Relaxed structures from a DFT study of these cases:
- a 2-atom Rh cluster on α-cristobalite SiO2(101) with 2.4 OSiMe3 and 2.4 OH per nm²
- a single Rh adatom on α-cristobalite SiO2(101) with 2.4 OSiMe3 and 2.4 OH per nm²
- a 3-atom Rh cluster on α-cristobalite SiO2(101) with 2.4 OSiMe3 and 2.4 OH per nm²
- a 4-atom Rh cluster on α-cristobalite SiO2(101) with 2.4 OSiMe3 and 2.4 OH per nm²
- a 5-atom Rh cluster on α-cristobalite SiO2(101) with 2.4 OSiMe3 and 2.4 OH per nm²
- a 6-atom Rh cluster on α-cristobalite SiO2(101) with 2.4 OSiMe3 and 2.4 OH per nm²

They can include metastable forms and reference structures, such as a clean host or a free molecule. Learned potentials proposed many of the starting structures, and made any amorphous part.

A slab (C12H48O64Rh2Si36), relaxed in r2SCAN+rVV10 with the first 40 atoms held:
162
Lattice="12.8567 0 0 -2.0524 12.6918 0 0 0 30.6" pbc="T T F"
H 7.08 2.814 2
H 3.353 5.987 2
H -0.375 9.16 2
H 8.755 12.333 2
H 1.73 0.184 2.474
H 10.859 3.357 2.474
H 7.132 6.53 2.474
H 3.405 9.703 2.474
O 5.86 1.102 3.332
O 2.133 4.275 3.332
O 11.262 7.448 3.332
O 7.535 10.621 3.332
Si 6.589 2.542 3.355
Si 2.862 5.715 3.355
Si -0.866 8.888 3.355
Si 8.264 12.061 3.355
Si 2.254 0.294 3.843
O 9.266 0.518 3.774
Si 11.383 3.467 3.843
O 5.539 3.691 3.774
Si 7.656 6.64 3.843
O 1.812 6.864 3.774
Si 3.929 9.813 3.843
O 10.942 10.037 3.774
O 0 2.816 3.898
O 9.129 5.989 3.898
O 5.402 9.162 3.898
O 1.675 12.335 3.898
Si 5.232 0.017 4.345
O 2.383 1.84 4.29
Si 1.505 3.19 4.345
O 11.512 5.013 4.29
Si 10.634 6.363 4.345
O 7.785 8.186 4.29
Si 6.907 9.536 4.345
O 4.058 11.358 4.29
O 7.806 2.577 4.414
O 4.078 5.75 4.414
O 0.351 8.923 4.414
O 9.48 12.096 4.414
Si 9.105 1.725 4.836
Si 5.375 4.893 4.841
Si 1.653 8.063 4.837
Si 10.782 11.237 4.849
O 10.409 2.676 4.866
O 6.683 5.841 4.866
O 2.95 9.025 4.862
O -0.776 12.198 4.865
O 5.274 0.687 5.817
O 1.508 3.827 5.84
O 10.687 7.041 5.81
O 6.878 10.044 5.891
O 8.906 1.146 6.325
O 5.166 4.254 6.306
O 1.483 7.404 6.293
O 10.609 10.645 6.341
O 9.418 5.272 7.204
O 1.981 11.581 7.209
Si 4.731 0.336 7.293
O 0.268 2.098 7.331
Si 1.013 3.531 7.349
Si 10.134 6.726 7.285
Si 6.43 9.814 7.437
Si 2.167 7.592 7.748
O 5.761 8.394 7.724
O 11.011 0.633 7.848
Si 9.551 1.307 7.793
O 3.634 1.417 7.775
O 7.302 3.742 7.802
Si 5.805 4.37 7.778
O 3.623 6.935 7.838
O 9.084 7.851 7.76
Si -1.617 10.784 7.825
O 5.401 11.006 7.836
O -0.026 4.652 7.877
O -0.133 10.166 7.903
O 2.272 9.161 8.088
O 9.706 2.862 8.235
Si 8.788 4.188 8.215
O 5.964 5.931 8.179
Si 12.512 0.992 8.329
Si 1.404 10.494 8.259
O -1.521 12.332 8.277
O 5.951 0.381 8.352
O 2.263 3.554 8.371
O 11.343 6.727 8.354
O 7.722 9.993 8.412
Si 5 7.285 8.705
O 8.561 0.553 8.811
Si 3.523 2.645 8.813
O 4.877 3.527 8.786
Si -0.176 5.948 8.828
O 1.133 6.884 8.774
Si 8.965 9.056 8.84
O 10.303 9.962 8.843
Si 5.22 12.266 8.816
O 8.705 4.886 9.711
O 12.52 1.599 9.838
O 1.495 11.05 9.787
O 4.297 8.372 9.919
H 9.529 5.238 10.069
Rh 6.669 6.128 10.122
H 2.372 11.047 10.184
O 3.316 2.122 10.326
O 8.813 8.461 10.324
H 4.94 8.969 10.325
O -0.38 5.602 10.4
H 0.022 8.78 10.418
O 5.035 11.814 10.363
H -0.011 1.018 10.528
H 7.61 2.288 10.687
H 3.934 4.824 10.77
Rh 4.265 6.52 10.876
H 11.223 8.416 10.897
H 5.925 1.857 10.953
H 2.274 6.487 10.952
C -0.594 8.369 11.221
H 6.369 9.948 11.184
H 9.803 0.606 11.258
C 6.925 1.804 11.387
H 0.891 3.758 11.363
Si 7.45 0.043 11.711
H 5.302 4.052 11.704
Si -0.038 6.653 11.653
Si 3.171 2.83 11.812
C 4.262 4.365 11.792
H 6.597 5.916 11.772
Si 8.074 8.226 11.772
C 9.287 0.054 12.046
C 1.819 6.719 11.951
C 6.547 9.265 12.018
C 7.616 6.454 12.132
H -0.481 9.034 12.082
H 7.674 11.751 12.108
C 1.39 3.212 12.164
H 8.43 5.727 12.155
H 5.67 8.624 12.156
H 0.836 2.283 12.325
H 6.933 2.392 12.309
H 2.109 7.723 12.268
H 4.128 4.965 12.697
H 2.142 5.998 12.7
H 3.36 11.927 12.841
H 9.612 9.817 12.878
H 6.655 9.882 12.913
H 9.484 0.565 12.994
H 3.304 0.668 12.972
H 10.837 5.979 12.967
H 4.845 1.517 13.108
C 3.766 1.648 13.116
H 1.312 3.79 13.088
C -0.939 5.966 13.132
H 10.205 8.175 13.104
C 9.303 8.784 13.069
C 4.422 11.959 13.096
H 7.226 6.519 13.16
H -0.65 4.931 13.321
H 4.746 10.934 13.28
H -0.736 6.55 14.033
H 4.521 12.519 14.029
H 3.478 2.009 14.107
H 8.839 8.754 14.059

A slab (C12H48O64Rh2Si36), relaxed in r2SCAN+rVV10 with the first 40 atoms held:
162
Lattice="12.8567 0 0 -2.0524 12.6918 0 0 0 30.6" pbc="T T F"
H 7.08 2.814 2
H 3.353 5.987 2
H -0.375 9.16 2
H 8.755 12.333 2
H 1.73 0.184 2.474
H 10.859 3.357 2.474
H 7.132 6.53 2.474
H 3.405 9.703 2.474
O 5.86 1.102 3.332
O 2.133 4.275 3.332
O 11.262 7.448 3.332
O 7.535 10.621 3.332
Si 6.589 2.542 3.355
Si 2.862 5.715 3.355
Si -0.866 8.888 3.355
Si 8.264 12.061 3.355
Si 2.254 0.294 3.843
O 9.266 0.518 3.774
Si 11.383 3.467 3.843
O 5.539 3.691 3.774
Si 7.656 6.64 3.843
O 1.812 6.864 3.774
Si 3.929 9.813 3.843
O 10.942 10.037 3.774
O 0 2.816 3.898
O 9.129 5.989 3.898
O 5.402 9.162 3.898
O 1.675 12.335 3.898
Si 5.232 0.017 4.345
O 2.383 1.84 4.29
Si 1.505 3.19 4.345
O 11.512 5.013 4.29
Si 10.634 6.363 4.345
O 7.785 8.186 4.29
Si 6.907 9.536 4.345
O 4.058 11.358 4.29
O 7.806 2.577 4.414
O 4.078 5.75 4.414
O 0.351 8.923 4.414
O 9.48 12.096 4.414
Si 9.105 1.723 4.84
Si 5.377 4.897 4.835
Si 1.647 8.069 4.838
O 10.411 2.672 4.865
O 6.681 5.848 4.867
O 2.959 9.011 4.865
Si 10.778 11.236 4.853
O -0.773 12.19 4.864
O 5.273 0.63 5.843
O 1.523 3.807 5.849
O 10.679 6.956 5.843
O 6.953 10.134 5.858
O 8.893 1.126 6.318
O 5.166 4.302 6.316
O 1.414 7.482 6.319
O 10.586 10.641 6.34
O 2.164 11.335 7.187
Si 4.844 0.127 7.316
O 0.471 1.879 7.262
O 5.938 8.188 7.271
Si 1.122 3.353 7.35
O 9.701 5.04 7.367
Si 10.297 6.54 7.357
Si 6.559 9.684 7.359
O 7.414 3.768 7.611
O 3.651 6.943 7.585
O 11.095 0.57 7.683
Si 5.896 4.26 7.748
Si 9.595 1.152 7.769
Si 2.145 7.503 7.753
O -0.094 10.092 7.752
Si -1.601 10.67 7.815
O 3.696 1.095 7.919
O 9.189 7.577 7.889
O 0.04 4.356 8.012
O 5.416 10.655 7.971
Si 5.089 7.221 8.236
O 6.115 0.169 8.308
Si 12.564 0.879 8.284
O 2.428 3.363 8.304
Si 8.849 4.052 8.328
O 11.616 6.632 8.283
Si 1.405 10.394 8.273
O 9.658 2.645 8.386
O 5.894 5.806 8.362
O 2.213 8.996 8.377
O 7.801 9.722 8.381
O -1.523 12.187 8.383
O 8.726 0.197 8.724
O 5.04 3.227 8.654
Si 3.634 2.432 8.827
O 1.352 6.535 8.75
O 10.378 9.762 8.808
Si -0.042 5.726 8.878
Si 9.057 8.831 8.903
Si 5.325 12.014 8.858
O 4.912 7.928 9.72
O 12.513 1.494 9.785
O 8.673 4.663 9.807
H 4.673 8.865 9.756
O 1.456 11.06 9.751
H 12.105 2.357 9.91
H 1.055 11.926 9.873
H 7.738 4.819 10.122
Rh 5.469 4.965 10.297
O 3.465 2.007 10.363
O -0.264 5.419 10.438
O 8.881 8.318 10.398
H 0.178 8.498 10.402
O 5.164 11.642 10.413
H 7.629 2.093 10.63
H 11.331 8.274 10.81
H 5.958 1.637 10.955
H 9.924 0.251 11.195
C -0.51 8.181 11.19
Rh 6.066 7.113 11.349
C 6.969 1.622 11.364
H 1.126 3.71 11.425
H 6.719 10.09 11.427
H 2.369 6.689 11.466
H 3.952 4.994 11.642
H 5.491 3.87 11.731
Si -0.08 6.459 11.743
Si 5.49 12.589 11.76
Si 3.296 2.6 11.908
Si 8.181 8.139 11.893
H 0.921 2.072 12.045
H -0.393 8.89 12.013
C 9.373 0.004 12.106
C 4.416 4.093 12.106
H 5.653 8.859 12.142
C 1.501 2.992 12.156
H 8.387 5.605 12.195
C 6.696 9.283 12.156
H 6.991 2.254 12.255
C 1.694 6.506 12.308
H 6.666 5.993 12.521
H 7.756 11.793 12.532
C 7.777 6.421 12.579
H 10.622 5.781 12.739
H 9.782 9.86 12.714
H 9.544 0.82 12.815
H 2.02 5.599 12.815
H 3.278 0.32 12.858
H 3.512 11.634 12.884
H 1.821 7.339 13.006
C 9.485 8.858 13.039
H 4.846 1.089 13.123
C 3.773 1.264 13.102
C 11.664 5.775 13.064
H 10.385 8.246 13.087
H 1.314 3.391 13.156
H 4.59 4.368 13.151
H 6.784 9.694 13.164
C 4.548 11.825 13.169
H 11.938 4.741 13.283
H 4.989 10.876 13.469
H 7.871 6.471 13.669
H 11.734 6.346 13.993
H 4.542 12.481 14.044
H 3.462 1.546 14.111
H 9.086 8.937 14.054

A slab (C12H48O64Rh2Si36), relaxed in r2SCAN+rVV10 with the first 40 atoms held:
162
Lattice="12.8567 0 0 -2.0524 12.6918 0 0 0 30.6" pbc="T T F"
H 7.08 2.814 2
H 3.353 5.987 2
H -0.375 9.16 2
H 8.755 12.333 2
H 1.73 0.184 2.474
H 10.859 3.357 2.474
H 7.132 6.53 2.474
H 3.405 9.703 2.474
O 5.86 1.102 3.332
O 2.133 4.275 3.332
O 11.262 7.448 3.332
O 7.535 10.621 3.332
Si 6.589 2.542 3.355
Si 2.862 5.715 3.355
Si -0.866 8.888 3.355
Si 8.264 12.061 3.355
Si 2.254 0.294 3.843
O 9.266 0.518 3.774
Si 11.383 3.467 3.843
O 5.539 3.691 3.774
Si 7.656 6.64 3.843
O 1.812 6.864 3.774
Si 3.929 9.813 3.843
O 10.942 10.037 3.774
O 0 2.816 3.898
O 9.129 5.989 3.898
O 5.402 9.162 3.898
O 1.675 12.335 3.898
Si 5.232 0.017 4.345
O 2.383 1.84 4.29
Si 1.505 3.19 4.345
O 11.512 5.013 4.29
Si 10.634 6.363 4.345
O 7.785 8.186 4.29
Si 6.907 9.536 4.345
O 4.058 11.358 4.29
O 7.806 2.577 4.414
O 4.078 5.75 4.414
O 0.351 8.923 4.414
O 9.48 12.096 4.414
Si 9.106 1.725 4.834
Si 5.374 4.89 4.842
Si 1.654 8.071 4.839
Si 10.779 11.238 4.844
O 10.411 2.676 4.866
O 6.682 5.838 4.865
O 2.953 9.027 4.862
O -0.775 12.193 4.867
O 5.279 0.659 5.828
O 1.509 3.811 5.847
O 10.708 7.03 5.813
O 6.879 10.051 5.891
O 8.921 1.138 6.321
O 5.162 4.215 6.29
O 1.473 7.493 6.328
O 10.569 10.642 6.327
O 9.463 5.197 7.155
O 2.117 11.453 7.227
Si 4.802 0.246 7.31
O 0.4 1.971 7.324
Si 10.166 6.652 7.278
Si 1.063 3.442 7.356
Si 6.479 9.774 7.449
O 5.826 8.338 7.678
O -0.102 10.123 7.728
O 11.054 0.598 7.811
O 3.654 1.26 7.834
Si 9.591 1.274 7.78
O 7.33 3.699 7.756
Si 5.822 4.306 7.756
O 3.646 6.979 7.806
Si 2.159 7.555 7.789
O 9.102 7.744 7.783
Si -1.601 10.714 7.786
O -0.02 4.496 7.928
O 5.447 10.935 7.927
Si 8.81 4.146 8.188
O 5.946 5.866 8.151
O 6.029 0.339 8.349
Si 12.553 0.923 8.323
O 9.732 2.823 8.251
O 2.337 3.475 8.348
O 11.378 6.616 8.343
Si 1.378 10.468 8.277
O -1.51 12.239 8.32
O 2.197 9.08 8.381
O 7.801 9.935 8.388
Si 5.044 7.271 8.69
O 8.633 0.5 8.805
Si 3.574 2.545 8.813
O 4.935 3.407 8.756
Si -0.16 5.819 8.841
O 1.169 6.718 8.751
Si 9.014 8.972 8.839
O 10.384 9.833 8.808
Si 5.282 12.226 8.869
O 8.7 4.881 9.665
H 3.623 8.821 9.714
O 12.567 1.593 9.804
O 1.379 11.104 9.772
O 4.45 8.364 9.936
H 1.083 12.013 9.884
H 9.506 5.281 10.013
Rh 6.626 6.102 10.088
O 3.356 2.027 10.328
O 8.876 8.4 10.331
O -0.368 5.515 10.419
H 0.02 8.687 10.404
O 5.126 11.892 10.439
H 12.025 1.188 10.486
H 7.676 2.407 10.607
H 3.856 4.809 10.749
Rh 4.223 6.489 10.85
H 2.273 6.472 10.937
H 11.227 8.33 10.912
H 6.034 1.905 10.981
H 6.088 9.521 11.022
H 7.944 12.182 11.125
C -0.585 8.286 11.22
C 7.058 1.91 11.359
H 0.926 3.674 11.386
H 9.894 1.223 11.478
H 5.298 4.055 11.613
Si 7.669 0.177 11.691
C 4.254 4.334 11.75
H 6.461 6.072 11.746
Si -0.027 6.575 11.666
C 9.551 0.233 11.793
Si 3.213 2.767 11.806
Si 8.095 8.248 11.774
C 6.665 9.405 11.937
C 1.83 6.65 11.957
H 8.309 5.719 12.097
C 7.54 6.496 12.102
H -0.457 8.959 12.073
C 1.425 3.097 12.166
H 0.894 2.146 12.257
H 7.089 2.527 12.262
H 2.109 7.637 12.331
H 7.023 10.384 12.257
H 4.143 4.903 12.678
H 2.161 5.891 12.662
H 5.972 9.036 12.699
H 9.921 0.049 12.804
H 9.738 9.715 12.895
H 3.388 0.637 13.022
H 4.946 1.466 13.035
H 10.861 5.866 12.977
C 3.87 1.614 13.106
H 1.325 3.624 13.118
C -0.917 5.888 13.149
H 7.166 6.542 13.136
C 9.328 8.722 13.101
H 3.798 11.97 13.094
H 10.165 8.032 13.198
C 4.859 12.18 13.246
H -0.597 4.866 13.356
H 5.339 11.25 13.551
H -0.736 6.49 14.043
H 7 0.2 14.071
H 3.648 2.005 14.102
H 8.819 8.771 14.068

A slab (C12H48O64Rh2Si36), relaxed in PBEsol with the first 40 atoms held:
162
Lattice="12.8567 0 0 -2.0524 12.6918 0 0 0 30.6" pbc="T T F"
H 7.08 2.814 2
H 3.353 5.987 2
H -0.375 9.16 2
H 8.755 12.333 2
H 1.73 0.184 2.474
H 10.859 3.357 2.474
H 7.132 6.53 2.474
H 3.405 9.703 2.474
O 5.86 1.102 3.332
O 2.133 4.275 3.332
O 11.262 7.448 3.332
O 7.535 10.621 3.332
Si 6.589 2.542 3.355
Si 2.862 5.715 3.355
Si -0.866 8.888 3.355
Si 8.264 12.061 3.355
Si 2.254 0.294 3.843
O 9.266 0.518 3.774
Si 11.383 3.467 3.843
O 5.539 3.691 3.774
Si 7.656 6.64 3.843
O 1.812 6.864 3.774
Si 3.929 9.813 3.843
O 10.942 10.037 3.774
O 0 2.816 3.898
O 9.129 5.989 3.898
O 5.402 9.162 3.898
O 1.675 12.335 3.898
Si 5.232 0.017 4.345
O 2.383 1.84 4.29
Si 1.505 3.19 4.345
O 11.512 5.013 4.29
Si 10.634 6.363 4.345
O 7.785 8.186 4.29
Si 6.907 9.536 4.345
O 4.058 11.358 4.29
O 7.806 2.577 4.414
O 4.078 5.75 4.414
O 0.351 8.923 4.414
O 9.48 12.096 4.414
Si 9.108 1.724 4.848
O 10.417 2.677 4.883
Si 5.374 4.887 4.851
O 6.687 5.837 4.883
Si 1.66 8.07 4.854
O 2.96 9.031 4.878
Si 10.783 11.237 4.854
O -0.769 12.197 4.883
O 5.284 0.65 5.844
O 10.695 7.049 5.819
O 1.519 3.795 5.863
O 6.881 10.031 5.907
O 8.917 1.148 6.347
O 5.124 4.199 6.294
O 10.582 10.636 6.342
O 1.517 7.496 6.361
O 9.54 5.155 7.145
Si 4.878 0.204 7.347
Si 10.213 6.629 7.304
O 2.249 11.383 7.27
O 0.499 1.91 7.379
Si 1.131 3.397 7.388
Si 6.555 9.752 7.489
O 7.354 3.675 7.643
Si 5.838 4.267 7.743
O -0.028 10.133 7.682
O 11.1 0.614 7.766
Si 9.624 1.273 7.799
Si 2.218 7.528 7.826
O 5.922 8.307 7.771
Si -1.55 10.679 7.793
O 3.696 1.165 7.925
O 3.717 6.97 7.864
O 9.128 7.657 7.908
O 0.029 4.421 7.994
O 5.513 10.898 7.998
Si 8.807 4.133 8.157
O 5.959 5.809 8.191
O 9.74 2.819 8.315
O 11.47 6.595 8.323
Si 1.43 10.447 8.316
O 6.128 0.339 8.363
Si 12.582 0.888 8.363
O 2.432 3.448 8.355
O 7.917 9.941 8.368
O -1.5 12.188 8.389
O 2.226 9.037 8.484
O 5.023 3.327 8.776
O 1.253 6.644 8.784
Si 5.135 7.226 8.761
O 10.5 9.735 8.816
O 8.726 0.465 8.861
Si 3.64 2.491 8.863
Si -0.105 5.772 8.874
Si 9.081 8.947 8.91
Si 5.358 12.206 8.931
O 8.57 4.91 9.61
H 3.623 8.721 9.738
O 1.376 11.097 9.809
O 12.541 1.541 9.858
H 1.098 12.027 9.88
O 4.457 8.277 10.025
H 9.346 5.247 10.095
Rh 6.707 6.023 10.195
O 3.418 2.022 10.399
O 8.928 8.522 10.446
H 11.996 1.08 10.517
O -0.341 5.494 10.46
H 0.108 8.698 10.476
O 5.179 11.887 10.507
H 7.898 2.386 10.794
H 4.035 4.74 10.786
H 2.284 6.399 10.852
Rh 4.209 6.42 10.937
H 11.303 8.352 11.012
H 6.222 1.958 11.181
C -0.494 8.283 11.299
H 8.02 11.911 11.296
H 10.049 1.005 11.409
H 5.831 6.569 11.434
H 5.995 9.261 11.36
C 7.261 1.889 11.542
H 0.974 3.652 11.486
Si 0.046 6.557 11.702
Si 7.786 0.113 11.793
C 9.67 0.074 11.863
Si 3.282 2.752 11.893
H 5.39 4.084 11.857
C 4.318 4.336 11.879
H 8.574 5.663 11.921
C 7.718 6.371 11.94
C 1.925 6.573 11.922
Si 8.19 8.158 11.898
H -0.338 8.935 12.174
C 6.711 9.24 12.194
H 0.97 2.072 12.292
C 1.484 3.046 12.251
H 2.244 7.546 12.325
H 7.041 10.266 12.417
H 7.342 2.466 12.479
H 2.217 5.763 12.602
H 4.103 4.925 12.787
H 10.048 0.012 12.896
H 7.197 6.167 12.896
H 3.478 0.601 13.089
H 5.047 1.447 13.082
H 10.986 5.85 13.104
H 6.176 8.863 13.084
H 9.756 9.668 13.113
C 3.961 1.588 13.175
H 1.363 3.529 13.234
C -0.776 5.868 13.226
H 10.33 7.987 13.241
C 9.431 8.62 13.232
H 3.864 12.05 13.23
C 4.96 12.094 13.332
H -0.443 4.837 13.419
H 5.322 11.075 13.53
H -0.548 6.48 14.113
H 7.248 0.031 14.207
H 3.753 1.977 14.186
H 8.946 8.531 14.219

A slab (C12H48O64Rh2Si36), relaxed in rev-vdW-DF2 with the first 40 atoms held:
162
Lattice="12.8567 0 0 -2.0524 12.6918 0 0 0 30.6" pbc="T T F"
H 7.08 2.814 2
H 3.353 5.987 2
H -0.375 9.16 2
H 8.755 12.333 2
H 1.73 0.184 2.474
H 10.859 3.357 2.474
H 7.132 6.53 2.474
H 3.405 9.703 2.474
O 5.86 1.102 3.332
O 2.133 4.275 3.332
O 11.262 7.448 3.332
O 7.535 10.621 3.332
Si 6.589 2.542 3.355
Si 2.862 5.715 3.355
Si -0.866 8.888 3.355
Si 8.264 12.061 3.355
Si 2.254 0.294 3.843
O 9.266 0.518 3.774
Si 11.383 3.467 3.843
O 5.539 3.691 3.774
Si 7.656 6.64 3.843
O 1.812 6.864 3.774
Si 3.929 9.813 3.843
O 10.942 10.037 3.774
O 0 2.816 3.898
O 9.129 5.989 3.898
O 5.402 9.162 3.898
O 1.675 12.335 3.898
Si 5.232 0.017 4.345
O 2.383 1.84 4.29
Si 1.505 3.19 4.345
O 11.512 5.013 4.29
Si 10.634 6.363 4.345
O 7.785 8.186 4.29
Si 6.907 9.536 4.345
O 4.058 11.358 4.29
O 7.806 2.577 4.414
O 4.078 5.75 4.414
O 0.351 8.923 4.414
O 9.48 12.096 4.414
Si 9.106 1.72 4.852
O 10.418 2.676 4.893
Si 5.376 4.886 4.861
O 6.69 5.84 4.892
Si 1.656 8.067 4.859
O 2.962 9.027 4.89
Si 10.78 11.233 4.862
O -0.767 12.195 4.893
O 5.281 0.669 5.838
O 10.696 7.041 5.824
O 1.507 3.816 5.86
O 6.881 10.058 5.902
O 8.902 1.112 6.34
O 5.156 4.204 6.317
O 1.47 7.48 6.357
O 10.565 10.624 6.35
O 9.46 5.193 7.181
O 2.116 11.448 7.246
Si 4.793 0.255 7.326
Si 10.152 6.666 7.3
O 0.384 1.971 7.351
Si 1.05 3.451 7.378
Si 6.467 9.779 7.466
O 5.829 8.324 7.7
O 11.057 0.537 7.813
Si 9.595 1.242 7.801
O 3.621 1.265 7.841
O 7.341 3.653 7.782
Si 5.832 4.282 7.79
O 3.659 6.943 7.841
Si 2.17 7.541 7.824
O 9.071 7.755 7.812
O -0.092 10.081 7.762
Si -1.593 10.698 7.817
O -0.05 4.508 7.947
O 5.406 10.935 7.931
Si 8.826 4.12 8.218
O 5.984 5.848 8.199
O 9.772 2.8 8.264
Si 1.389 10.46 8.317
O -1.472 12.233 8.348
O 6.016 0.371 8.384
Si 12.549 0.902 8.351
O 2.321 3.497 8.393
O 11.372 6.657 8.372
O 2.235 9.074 8.425
O 7.782 9.966 8.429
Si 5.061 7.254 8.735
Si 3.555 2.541 8.849
O 4.934 3.396 8.805
O 1.174 6.718 8.809
O 8.637 0.486 8.856
Si -0.177 5.831 8.88
Si 8.992 8.984 8.886
O 10.38 9.838 8.86
Si 5.262 12.223 8.903
O 8.719 4.835 9.718
O 12.524 1.566 9.847
H 3.631 8.809 9.77
O 1.388 11.1 9.823
H 1.096 12.022 9.933
O 4.468 8.346 9.998
H 9.547 5.2 10.083
Rh 6.64 6.066 10.154
O 3.338 1.998 10.368
O 8.852 8.421 10.391
H 12.002 1.111 10.527
O -0.408 5.519 10.465
H 0.046 8.714 10.483
O 5.087 11.86 10.474
H 7.723 2.364 10.728
H 3.86 4.786 10.808
Rh 4.228 6.465 10.918
H 2.266 6.455 11.015
H 11.224 8.38 10.959
H 6.051 1.915 11.098
H 6.108 9.623 11.122
C -0.588 8.313 11.288
H 7.888 11.968 11.311
H 0.879 3.658 11.407
C 7.083 1.874 11.476
H 9.911 1.045 11.56
H 5.284 4.022 11.734
Si -0.059 6.582 11.728
Si 7.626 0.105 11.778
C 4.231 4.312 11.834
H 6.466 6.034 11.816
Si 8.075 8.233 11.847
C 9.512 0.084 11.923
Si 3.172 2.742 11.86
C 1.807 6.642 12.038
H 8.354 5.684 12.141
C 6.596 9.336 12.06
C 1.371 3.072 12.195
C 7.569 6.456 12.164
H -0.461 8.977 12.158
H 0.837 2.112 12.274
H 7.139 2.472 12.401
H 2.078 7.639 12.412
H 6.905 10.242 12.598
H 5.832 8.819 12.664
H 4.085 4.876 12.769
H 2.125 5.883 12.762
H 3.363 0.574 13.038
H 10.801 5.861 13.019
H 9.676 9.768 12.971
H 7.795 12.632 12.962
H 3.659 11.924 13.078
H 4.896 1.467 13.156
C 3.806 1.574 13.171
H 1.259 3.598 13.156
C 11.886 5.888 13.208
H 7.198 6.478 13.211
C 9.306 8.749 13.174
H 10.175 8.086 13.264
C 4.727 12.086 13.288
H -0.644 4.86 13.422
H 5.158 11.121 13.586
H 6.858 0.084 14.144
H -0.801 6.499 14.108
H 8.793 8.771 14.15
H 3.513 1.937 14.168

A slab (C12H48O64Rh4Si36), relaxed in r2SCAN+rVV10 with the first 40 atoms held:
164
Lattice="12.8567 0 0 -2.0524 12.6918 0 0 0 30.6" pbc="T T F"
H 7.08 2.814 2
H 3.353 5.987 2
H -0.375 9.16 2
H 8.755 12.333 2
H 1.73 0.184 2.474
H 10.859 3.357 2.474
H 7.132 6.53 2.474
H 3.405 9.703 2.474
O 5.86 1.102 3.332
O 2.133 4.275 3.332
O 11.262 7.448 3.332
O 7.535 10.621 3.332
Si 6.589 2.542 3.355
Si 2.862 5.715 3.355
Si -0.866 8.888 3.355
Si 8.264 12.061 3.355
Si 2.254 0.294 3.843
O 9.266 0.518 3.774
Si 11.383 3.467 3.843
O 5.539 3.691 3.774
Si 7.656 6.64 3.843
O 1.812 6.864 3.774
Si 3.929 9.813 3.843
O 10.942 10.037 3.774
O 0 2.816 3.898
O 9.129 5.989 3.898
O 5.402 9.162 3.898
O 1.675 12.335 3.898
Si 5.232 0.017 4.345
O 2.383 1.84 4.29
Si 1.505 3.19 4.345
O 11.512 5.013 4.29
Si 10.634 6.363 4.345
O 7.785 8.186 4.29
Si 6.907 9.536 4.345
O 4.058 11.358 4.29
O 7.806 2.577 4.414
O 4.078 5.75 4.414
O 0.351 8.923 4.414
O 9.48 12.096 4.414
Si 9.105 1.723 4.836
Si 5.375 4.891 4.844
Si 1.65 8.066 4.821
O 10.412 2.671 4.867
O 6.683 5.838 4.866
O 2.947 9.027 4.861
Si 10.771 11.234 4.857
O -0.775 12.185 4.867
O 5.292 0.622 5.841
O 10.711 6.955 5.847
O 6.961 10.236 5.813
O 1.506 3.784 5.867
O 8.879 1.143 6.32
O 5.179 4.276 6.33
O 1.454 7.382 6.253
O 10.534 10.656 6.35
O 5.828 8.335 7.074
Si 4.768 0.349 7.339
O 9.543 5.112 7.295
Si 10.222 6.583 7.341
Si 6.471 9.796 7.291
O 1.804 11.708 7.338
O 0.418 1.978 7.402
Si 1.073 3.46 7.396
O 11.046 0.593 7.732
O 3.675 6.993 7.651
Si 2.184 7.6 7.673
Si 9.553 1.199 7.78
O 3.861 1.596 7.786
O 7.325 3.745 7.811
Si 5.868 4.436 7.777
O 9.113 7.665 7.78
O -0.222 10.068 7.817
Si -1.715 10.686 7.848
O 2.251 9.199 7.933
O 5.366 10.82 7.89
O 0.004 4.527 7.986
O 6.048 5.982 8.204
Si 5.163 7.368 8.196
Si 1.293 10.454 8.21
Si 12.507 0.913 8.348
Si 8.828 4.093 8.328
O 7.691 9.795 8.347
O 5.995 0.244 8.378
O 9.667 2.71 8.354
O 2.327 3.563 8.413
O 11.45 6.651 8.394
O -1.583 12.21 8.402
O 1.242 6.806 8.694
O 8.626 0.322 8.757
Si 3.623 2.737 8.898
O 4.903 3.76 8.913
Si -0.063 5.883 8.881
Si 8.91 8.859 8.851
O 10.236 9.805 8.856
Si 5.24 12.104 8.856
O 5.317 8.036 9.63
O 8.856 4.67 9.841
O 1.386 10.802 9.815
O 12.429 1.455 9.879
H 11.955 2.278 10.031
H 8.209 5.337 10.108
H 3.175 9.27 10.054
H 0.875 11.532 10.185
O 3.462 2.092 10.349
H 7.433 2.226 10.326
O 8.621 8.211 10.287
O 5.097 11.762 10.445
O -0.088 5.605 10.474
H -0.104 8.899 10.589
Rh 5.596 5.322 10.682
Rh 3.907 7.102 10.824
H 11.342 8.02 10.941
H 5.861 1.824 11.024
H -0.628 12.624 10.986
Rh 1.831 8.859 11.053
Rh 4.368 9.481 11.101
H 6.538 9.917 11.117
C 6.935 1.836 11.216
H 0.873 3.369 11.171
H 9.848 1.109 11.256
H 7.892 12.049 11.34
C -0.545 8.257 11.393
Si 7.601 0.159 11.673
Si 7.812 7.909 11.712
C 9.467 0.233 11.784
Si 2.747 1.875 11.83
H 2.806 6.162 11.818
Si 0.294 6.602 11.76
C 2.026 0.152 11.872
C 6.887 6.293 11.907
H 7.116 2.55 12.025
H 5.105 4.699 11.979
C 2.087 7.08 12.027
H 0.757 12.091 12.013
C 1.458 3.183 12.07
H 7.621 5.498 12.14
C 6.715 9.386 12.062
H 3.28 9.897 12.161
H 1.945 4.121 12.349
H -0.73 8.865 12.279
H 5.768 9.053 12.547
H 1.352 0.052 12.728
H 7.179 10.103 12.742
H 9.794 0.3 12.825
H 0.77 2.91 12.873
H 6.4 6.482 12.879
H 9.866 7.099 12.858
H 11.404 5.389 13.017
C 9.145 7.901 13.021
H 9.69 8.849 13.025
H 4.765 1.245 13.146
H 4.519 2.994 13.135
H 2.275 7.297 13.088
C 4.01 2.029 13.181
H 3.756 12.004 13.165
C -0.496 5.851 13.271
C 4.815 12.244 13.268
H 5.312 11.345 13.633
H 0.139 5.085 13.717
H 6.974 0.331 14.028
H -0.678 6.618 14.028
H 8.709 7.758 14.013
H 3.505 1.959 14.149
